Calculated properties

TASK gives an O vacancy with added N near the interface of amorphous HfO2 on amorphous In2O3 (5.4 Å into the amorphous HfO2 from interface 1) (remark: one site in one model; a metastable level in HSE06; the defect moves or rebonds away from this site; includes a wider rearrangement of the stack; the same calculation in HSE06 missed its lab check) an E_t − E_v (+2/+1), a-In2O3 of 0.79 eV and an E_t − E_v (+1/0), a-In2O3 of 1.58 eV.